Simulation summary

RPBE gives Mn_Al at the RuAl(110)/α-quartz SiO2(0001) coincidence interface with O-terminated SiO2 (one solute atom per 1.26 nm², matched at 10:6 surface cells, rotated by 0°, SiO2 strained by 1.1% and -1%) (remark: not checked against measurements; an idealized interface, with no sites tried inside the SiO2; the partner has distorted; the host has moments that may be an artifact; the interface was relaxed in a higher electronic state) a ΔE_seg for the lowest-energy segregation site, bulk RuAl substitutional reference (negative = attractive) of 0.18 eV.

r²SCAN predicts that Ni substituting for Ru at the coincidence interface of RuAl(110) with Ta-terminated WC-type TaN(0001) (one solute atom per 1.51 nm², matched at 6:10 surface cells, rotated by 24.7°, TaN strained by 1.6% and -0.5%) (remark: not checked against measurements; an idealized interface, with no sites tried inside the TaN) has a ΔE_seg for the lowest-energy segregation site, bulk RuAl substitutional reference (negative = attractive) of 0.03 eV.